Computed values

| Compound | Symmetry | Method | Remark | ΔE_mix vs. R-3m AgAlO2 and R-3m AgScO2 [meV/atom] |
|---|---|---|---|---|
| Ag3Sc2AlO6 | C2/m | HISS | doubtful: it includes the strain energy of another functional's geometry | 28.02 |